First-principles data

Crystal & Symmetry & System & Theory & Remark & Result & observed \\
\hline
TiGa$_{2}$ & - & (001)-oriented film, about 12 Å thick, with In for the outermost Ga & DFT-LDA & - & work function 4.24 eV & - \\
Pb$_{2}$SnS$_{3}$ & - & (100)-oriented film, about 8 Å thick ({110} on the underlying cubic axes) & vdW-DF-cx & - & ionization energy 4.51 eV & - \\
orthorhombic CoTeBr & Pmmn & isolated sheet, 2 layers & PBEsol+SOC & - & net moment 0.00 μB/atom & - \\
trigonal La$_{2}$GeBr$_{2}$ & P$\bar{3}$m1 & neutral $\mathrm{Br_{i}}$ defect, 35-atom cell, from the pure elements & r2SCAN+D3(BJ) & - & defect formation energy -0.75 eV & - \\
Sc2Cu4Ga3Al & P-4m2 & Ge substituting for Al, 1 in 4 & r2SCAN meta-GGA & - & lattice constant a 3.909 Å; lattice constant c 10.26 Å; mean distance from the doped site to its 8 nearest neighbours 2.608 Å; change in volume per atom 0.005 % & - \\
monoclinic Zr$_{3}$Se$_{4}$(110) surface & C2/m & 10.4 Å film & r2SCAN+SOC & - & density of states within about 0.2 eV of the Fermi level 0.486 states/eV per atom & - \\
tetragonal GeSiC & I4$_{1}$md & - & r2SCAN meta-GGA & - & lattice constant a 3.397 Å; lattice constant c 14.65 Å; density 4.427 g/cm³; mean distance to the nearest neighbour 1.986 Å; shortest distance between two atoms 1.956 Å & - \\
monoclinic Pt$_{2}$SSe$_{2}$Te & Pm & neutral $\mathrm{Se_{i}}$ defect, 24-atom cell, from the pure elements & rVV10 & - & defect formation energy 2.16 eV & - \\
Heusler ZrRu$_{2}$Sn & - & neutral $\mathrm{Ru_{Sn}}$ defect, 32-atom cell, from the pure elements & TPSS & doubtful: it includes the strain energy of another functional's geometry & defect formation energy 3.33 eV & - \\
YClBr2 & C2/m & Te substituting for Br, 1 in 16 & HSE06+D3(BJ) & doubtful: it includes the strain energy of another functional's geometry & substitution energy 3.03 eV & - \\
scheelite-type barium molybdate & I4$_{1}$/a & $\mathrm{Lu_{Mo}}$ defect, 1 in 4 & HISS & - & calculated widest gap near the Fermi level 1.954 eV; calculated gap between filled and empty levels 1.392 eV; net spin moment of the cell 3 μB; largest spin moment on one atom 0.861 μB & undoped BaMoO4 (scheelite, I41/a): optical gap 4.5 eV (powder, ball-milled 5 h at 500 rpm, crystallite size 24 nm, UV-Vis absorption) \\
tetragonal YCoRuGe$_{2}$ & I$\bar{4}$m2 & - & DFT (PBEsol) & - & lattice constant a 4.042 Å; lattice constant c 9.998 Å; density 8.016 g/cm³; mean distance to the nearest neighbour 2.518 Å; shortest distance between two atoms 2.366 Å & - \\
SnSi3C & Imm2 & - & r2SCAN meta-GGA & - & lattice constant a 3.699 Å; lattice constant b 3.752 Å; lattice constant c 26.47 Å & - \\
orthorhombic Zr$_{2}$Sn & Pnma & - & MACE-MPA-0 (machine-learned potential) & - & bulk modulus 99 GPa & - \\
monoclinic GeSi$_{4}$C$_{2}$ & Cm & $\mathrm{Sn_{Si}}$ defect (site 5 of 8), 1 in 24 & AM05 & - & density of states within about 0.4 eV of the Fermi level 0.201 states/eV per atom & - \\
tetragonal V$_{2}$MoAu & P4/nmm & - & r2SCAN+SOC & - & density of states within about 0.2 eV of the Fermi level 0.738 states/eV per atom & - \\